First-principles data

Within r²SCAN, orthorhombic Mn<sub>3</sub>Co<sub>3</sub>Ga<sub>2</sub> [Pmmm] (remark: the magnetic order is undecided) is found to have a maximum local magnetic moment of 3.58 Bohr magnetons, a saturation magnetisation μ_0M_s of 1.75 T, a magnitude of the spin polarisation of the Fermi-level density of states of 22 % and a min(E<sub>non</sub>-FM) − E<sub>FM</sub> of 2 meV per magnetic atom.
monoclinic LaGaO<sub>2</sub> [P2<sub>1</sub>/m] was studied in r²SCAN, where its net magnetization equals 0.0 μB per atom.
Within r²SCAN, orthorhombic HfAl<sub>4</sub>GeSb [Amm2] is found to have an enthalpy of formation of -0.3 eV atom⁻¹.
Within r²SCAN, triclinic NaAuHfO<sub>3</sub> [P-1] is found to have a V/N of 15 Å^3/atom.